wurtzite AlN, point defect Ir_Al, charge +1, spin 1/2, about C1 symmetry, nucleus: Ir with 4 N at 1.97 to 2.06 Å, part of the defect and with the most spin by PBEsol on HSE06 geometries (remark: transition-metal guests' couplings missed their lab check; much of the isotropic part may be the PAW potential's error; the PAW potential made test molecules' isotropic parts too large; the orbital term is left out, and may be large; the isotropic part lacks core polarization) → isotropic ¹⁹³Ir hyperfine coupling a -29.1 MHz